We ran PBEsol on GeSi2O6 in C2 and found that its lattice constant a is 8.643 Å, its unit cell dimension b is 4.912 Å and its c-axis length is 5.499 Å.

When MgZn2O3 in P3m1, #156 is calculated with PBEsol, the lattice constant a is 3.253 Å and the c-axis length is 15.48 Å.

When MgO in Fm-3m is calculated with PBE, the lattice constant a is 4.247 Å. As measured, it has a = 4.2 Å (fcc).

When ordered Zr0.25Ti0.75N in R-3m, #166 is calculated with PBE, the lattice constant a is 3.068 Å, the c-axis length is 30.08 Å, the density is 5.909 g cm⁻³, the mean nearest-neighbor separation is 2.154 Å and the minimum distance between any two atoms is 2.136 Å.

When CdHgS2 in P3m1 is calculated with PBEsol, the lattice constant a is 4.149 Å and the c-axis length is 6.748 Å.

When ordered Mg0.5Zn0.5Se in P3m1, #156 is calculated with r2SCAN, the lattice constant a is 4.103 Å and the c-axis length is 6.726 Å.

When Zn substituting for B in w-BN in P63mc (1 in 18) is calculated with PBEsol, the lattice constant a is 2.576 Å, the c-axis length is 4.275 Å, the mean dopant-site bond length (CN = 4) is 1.832 Å and the volume change per atom is 4.362 %.

We ran PBE on Ag and found that its lattice constant a is 4.149 Å, its density is 10.03 g cm⁻³, its mean nearest-neighbor separation is 2.934 Å and its minimum distance between any two atoms is 2.934 Å. In experiments on Ag (Fm-3m), a = 4.079 Å (fcc, X-ray diffraction) and the density is 10.492 g/cm³ (polycrystal, 293 K, vacuum-distilled).